Simulation summary

| formula | space group | case | functional | remark | lattice thermal conductivity along b at 300 K by the Boltzmann equation in a learned potential [W/(m K)] | lattice thermal conductivity along c at 300 K by the Boltzmann equation in a learned potential [W/(m K)] |
|---|---|---|---|---|---|---|
| alpha-MnMoO4 | C2/m | temperature: 300 | Boltzmann equation in PET-OMat, on a structure that the potential relaxed and DFT didn't | without scattering by spins | 1.25 | 1.48 |
| BaNb4O10 | P1 | temperature: 300 | Boltzmann equation in PET-MAD, on a structure that the potential relaxed and DFT didn't | without scattering by electrons | 5.95 | 2.17 |
| Ge2Te3 | P-31m | temperature: 300 | Boltzmann equation in PET-MAD, on a structure that the potential relaxed and DFT didn't | without scattering by electrons | 2.86 | 0.80 |
| CaCo2F6 | P-31m | temperature: 300 | Boltzmann equation in PET-OMat, on a structure that the potential relaxed and DFT didn't | without scattering by spins | 5.97 | 4.11 |
| Cd2Mn3O8 | C2/m | temperature: 300 | Boltzmann equation in PET-OMat, on a structure that the potential relaxed and DFT didn't | without scattering by spins | 8.32 | 9.27 |
| Zr3PdC | Cmcm | temperature: 300 | Boltzmann equation in PET-MAD, on a structure that the potential relaxed and DFT didn't | without scattering by electrons; metallic, and in good metals electrons carry most of the heat; the lattice part leaves out scattering by electrons, so may be too high | 3.16 | 6.75 |
| GaPY2 | Cmcm | temperature: 300 | Boltzmann equation in PET-MAD, on a structure that the potential relaxed and DFT didn't | without scattering by electrons; metallic, and in good metals electrons carry most of the heat; the lattice part leaves out scattering by electrons, so may be too high | 3.67 | 10.81 |
| SrMgCrF7 | P21/c | temperature: 300 | Boltzmann equation in PET-OMat, on a structure that the potential relaxed and DFT didn't | without scattering by spins | 1.04 | 1.04 |
| Gd4O4Se3 | Cm | temperature: 300 | Boltzmann equation in PET-OMat, on a structure that the potential relaxed and DFT didn't | without scattering by spins | 8.58 | 2.44 |
| CoO9Se3Sr2 | P-1 | temperature: 300 | Boltzmann equation in PET-OMat, on a structure that the potential relaxed and DFT didn't | without scattering by spins | 0.76 | 1.02 |
| CrCuO6Sb | P42nm | temperature: 300 | Boltzmann equation in PET-OMat, on a structure that the potential relaxed and DFT didn't | without scattering by spins | 11.20 | 12.43 |
| MgNiO6Si2 | C2/c | temperature: 300 | Boltzmann equation in PET-OMat, on a structure that the potential relaxed and DFT didn't | without scattering by spins | 8.58 | 12.22 |